DFT results

[r²SCAN+rVV10] surface-hydroxylated (0001) α-Al2O3 (areal density of bridging OH = 15.3 nm⁻²), C atom (in a molecule with no bond to the surface; bonded to 2 H, N and C) of intact adsorbed BuNH2, adsorption density 0.73 nm⁻²: d_min(C–H) = 1.09 Å, d_max(C–H) = 1.10 Å, bonded C–N distance = 1.47 Å, bond length d(C-C) = 1.52 Å, vertical distance above the highest heavy atom of the adsorbate-free surface = 2.9 Å
[rev-vdW-DF2] amorphous InGaZnO4 with 6.9 OH per nm², band of the C-C stretch of CH3 bonded to C (mixed with the rock of CH3 bonded to C; skeletal bend at C bonded to three C and N; the highest in wavenumber of 3 such; 2 modes per cell) at the reacting site before the step O-H* + O-SiH2(NHtBu)* → (O)2SiH2* + tBuNH2 (earlier: SiH2(NHtBu)2 binds at O-H and loses NHtBu as tBuNH2), 1.2 nm² cell (remark: such values missed their lab check in r2SCAN+rVV10; one small patch, and a learned potential made the glass): harmonic band position averaged over modes with intensities as weights = 1211 cm^-1
[r²SCAN+rVV10] amorphous phase of HfSiO4, reaction Si-O + CH3OH → Si-OCH3 + H-O of one molecule with one Si-O bond, one typical scissile bond of 1.62 Å in the bare host, first coordination shell of the Si to be attacked: 4 O, of the leaving O: 2 Si subtending 133° (remark: a learned potential made the glass): Bader atomic charge Q of the attacked silicon centre = 3.25 e, Bader charge of the leaving oxygen = -1.62 e
[r²SCAN-D4/SMD//B3LYP-D4] aqueous cleavage of the Hf-O bond of Hf(OH)3-OSi(OH)3 (a cluster model of a silicate of Hf) by acid hydrolysis with H3O⁺, 3 additional explicit water molecules, 1 M etchant, hydrolysis (remark: this method missed its lab check; includes the metal's uptake of water; the metal may hold too few waters; forms with a further bridge, which can be much lower, were left out): ΔG‡ (Hf–O cleavage, 25 °C, vs. separated reactants) = -8.4 kJ/mol
[r²SCAN+rVV10] hydroxylated MgO(111) with 3.3 of its 13.1 bridging OH groups per nm² replaced by F, in-plane supercell area: 0.92 nm2: total number of ruptured back bonds in the cell = 0
[PBEsol on HSE06 geometries] α-quartz SiO2 (P3221), Sn on Si's site next to interstitial Cu, charge +2, spin 1/2, about C1 symmetry, nucleus: O with 1 Si at 1.67 Å, 1 Cu at 1.87 Å and 1 Sn at 2.00 Å, 1.87 Å from the atom with the most spin: isotropic hyperfine parameter a for ¹⁷O = -26.4 MHz, ¹⁷O anisotropic hfi parameter (A∥ − a)/2 = -15.0 MHz, e²qQ/h for ¹⁷O = 5.67 MHz, spin density integrated over the atom's Voronoi cell = 0.088 electrons
[PBEsol on HSE06 geometries] β-Ga2O3, Te_O defect, charge +1, spin 1/2, on the O site with 3 Ga at a mean 1.91 Å, about Cs symmetry, nucleus: Te with 4 Ga at 2.51 to 3.11 Å and 2 O at 2.74 Å, part of the defect and with the most spin (remark: this charge is never the stable one; the isotropic part lacks core polarization; in a test radical the isotropic part was over 25% off the all-electron value): ¹²⁵Te isotropic hyperfine coupling constant A_iso = -488 MHz, anisotropic ¹²⁵Te hyperfine constant b (A∥ = a + 2b) = -719 MHz
[HSE06] In0.5Ga0.5As(110) with an overlayer of Al2O3, Al atom (bonded to 1 F at 1.74 Å and 4 O at 1.82 to 1.89 Å; bonded to the added F; 2.4 Å into the amorphous Al2O3 from the interface) at an As dangling bond (backed by two Ga and one In) with added F (charge 0; 0.3 Å into the amorphous Al2O3 from the interface) in a stack (remark: one small model of the interface; the alloy is an ordered stand-in; the passivant doesn't stay bonded at the defect; the defect has rebonded away from its first site): q_Al (IAO, ground state) = 1.36 e